[r²SCAN+rVV10] Sr₂NiPt (R3m, rhombohedral): calculated monolayer band gap = 0.00 eV
[hybrid DFT (HSE06)] PaOI₂ (R3m, rhombohedral): calculated monolayer band gap = 1.39 eV